Hf2ZrGeO8 (I-42m) / GGA-PBEsol / volume 10.7 Å^3/atom
FePt$_2$Li (P4/mmm, no. 123) / GGA-PBEsol (remark: not the ground state) / volume 13.2 Å^3/atom